{"formula": "β-Ga2O3 (C2/m) with Hf on 2.5% of the Ga sites (9.5×10²⁰ cm⁻³)", "case": "periodic array of neutral dopants, site beside 6 O, at the undoped r2SCAN lattice, no spin-orbit coupling", "xc": "HSE06 on r²SCAN geometries", "remark": "not checked against measurements", "mean energy of the second-lowest Hf d level in the conduction band (above the valence band edge) [eV]": 7.20, "bottom of the second-lowest Hf d level in the conduction band (above the valence band edge) [eV]": 7.11, "top of the second-lowest Hf d level in the conduction band (above the valence band edge) [eV]": 7.29, "filling of the second-lowest Hf d level in the conduction band [%]": 0.0, "share on Hf of the second-lowest Hf d level in the conduction band [%]": 49}